Calculated properties

Compound & System & Method & Remark & Result \\
\hline
pristine ($\bar{1}$11) facet of monoclinic-phase HfO$_{2}$ & ordered monolayer of the alcohol C8H18O (R-OH → RO* + H*, R = octyl, H* on a surface anion), 2.29 molecules per square nanometre, with 1 in the computational cell & rev-vdW-DF2 & this kind of calculation missed its lab check; such tilts were far too large & θ$_{tilt}$ of the chains (vs surface normal) 67 degrees \\
layer-doped Pca21 ZrO$_{2}$ (Sr cation fraction 6.25%, adjacent cation planes parallel to the ab plane filled in succession, charge compensated by vacancies on 3.12% of the O sublattice) & σ = 0, Zr$_{30}$Sr$_{2}$O$_{62}$ supercell & PBEsol & not checked against measurements & orientationally averaged ε$_{∞}$ 5.36 \\
Zr(MeCp)2Me(OMe) adsorbed on bare Cu(111) & coverage 0.67 per nm², intact & r2SCAN+rVV10 & - & shortest C-Cu bond length between adsorbate and surface 2.44 Å; largest Zr-C bond length change, adsorbed minus free molecule 0.032 Å; largest C-H bond length change, adsorbed minus free molecule 0.016 Å \\
reactant complex (RC) for the ligand-exchange reaction RhF$_{6}$ + AlH$_{3}$ → RhHF$_{5}$ + AlH$_{2}$F in the gas phase & quartet spin state & ωB97M-V//ωB97X-D3(BJ) & not checked against measurements & relative enthalpy ΔH at 298 K (isolated reactants taken as zero) -484.8 kJ/mol \\
AbbA BccB-stacked parallel GaS bilayer & bottom-up stacking notation, uppercase anions & r2SCAN+rVV10 & not checked against measurements & change in electrostatic potential from the bottom vacuum to the top vacuum -10.2 mV; mean on-site electrostatic potential of the top layer with respect to that of the bottom layer -10.6 mV; interlayer charge transfer (electrons moved from the lower to the upper layer) 0.52 ×10¹² cm⁻² \\
Si(111) covered by 1 ML Br (one per top Si atom) & etch step (*Si)3SiBr + Br(g) → (*Si)2SiBr2 + *Si• (Br• breaking the Si-Si back bond), surface area of 1.15 nm² per cell & r2SCAN+rVV10 & this method missed its lab check on barriers; a higher saddle may lie on the way; a ligand bridges two atoms, which the equation doesn't show; a lower path may exist; its electronic state is in doubt; other bonds change too; semilocal DFT tends to lower or remove radicals' barriers; the product isn't quite the equation's; the saddle covers only part of the step & activation energy of the reverse reaction 0.19 eV \\
Ge-doped ZnO (P63mc, 2.78% of Zn sites substituted, 1.2×10²¹ cm⁻³) & neutral dopants in a periodic supercell, undoped r2SCAN lattice parameters, without SOC & LAK on r2SCAN geometries & not checked against measurements; the Fermi level is uncertain & electron Fermi energy referenced to the conduction band edge 1.641 eV \\
adsorbed SiCl$_{3}$N(C(CH$_{3}$)(NCH(CH$_{3}$)$_{2}$))(CH(CH$_{3}$)$_{2}$) species on CoSi$_{2}$(111) terminated at its Si layer & - & rev-vdW-DF2 & a lower, chelated state may have been missed & length of the longest C-C bond within the adsorbed species 1.53 Å; longest C–N bond in the adsorbed species 1.51 Å; intra-adsorbate N–Si bond length 1.72 Å; longest Si–Cl bond in the adsorbed species 2.06 Å \\